[r2SCAN molecular dynamics] SiO₂, struck O lattice atom, α-quartz structure, bonded to 2 Si, 180-atom cell at 0 K, kicked about 3° off [000-1], 45° from pointing at a bonded neighbour, on a line that passes 1.2 Å from the Si atom 1.1 Å ahead (remark: this method missed its lab check in oxides; from the kinematics of one head-on collision with a free atom): kinematic threshold energy E_th of incident Xe ions for any lasting lattice damage = 50.9 eV, minimum incident electron energy to transfer the threshold displacement energy (any surviving defect) = 128 keV